[r2SCAN+SOC] orthorhombic PdIrSi2 (Pmc2_1), (010) face, 18.2 Å thick layer: mean density of states in a window of roughly ±0.2 eV centred on EF = 0.201 states/eV per atom
[DFT (r2SCAN)] tetragonal SnCu3 (I4/mmm), neutral C interstitial defect (C_i), 32-atom supercell: largest displacement of a host atom = 0.351 Å
[DFT (r2SCAN)] monoclinic Sn4Rh3 (C2/m), (100) face, 18.8 Å thick layer: mean density of states in a window of roughly ±0.2 eV centred on EF = 0.441 states/eV per atom
[r2SCAN+rVV10] monoclinic ZrPbTl2S4 (C2/c), neutral H interstitial defect (H_i), 32-atom supercell (remark: doubtful): net spin magnetic moment per cell = 0.333 Bohr magnetons, largest local spin magnetic moment μ_spin = 0.094 Bohr magnetons
[DFT-PBEsol] tetragonal In4Zn3AgBa2 (P-4m2): mean density of states in a window of roughly ±0.4 eV centred on EF = 0.531 states/eV per atom
[r2SCAN+SOC] Gd2CuO4 (I4/mmm), (100) surface, 3.9 Å film (remark: doubtful: it includes the strain energy of another functional's geometry): E_surf = 1.23 J/m^2
[DFT (r2SCAN)] TiGe, thin (001)-oriented layer, ~9 Å thick, outermost Ti replaced by Si: mean density of states in a window of roughly ±0.2 eV centred on EF = 0.500 states/eV per atom
[DFT-PBEsol] Hf2WTiO8 (Imm2), (100) surface, 10.0 Å film: workfunction = 4.51 eV
[MACE-MPA-0 (machine-learned potential)] tetragonal ZnAgSr2 (P4/mmm), neutral Zn-site vacancy (V_Zn), 32-atom host supercell, chemical potentials taken from the elemental phases: defect formation enthalpy ΔHf = 0.55 eV
[DFT (r2SCAN)] hexagonal AlInPt2Mg4 (P-6m2), (11-20) face, 11.2 Å thick layer: average nearest-neighbor distance = 2.657 Å, geometric slab thickness excluding atomic radii = 9.897 Å, minimum nearest-neighbour distance = 2.425 Å
[PET-OMAD-S+D3(BJ) (machine-learned potential)] monoclinic VNb3O10 (Pm): V/N = 11.7 Å^3/atom
[hybrid DFT (HSE06)] monoclinic Ti6Ba2O13 (C2/m): mean density of states in a window of roughly ±0.4 eV centred on EF = 0.087 states/eV per atom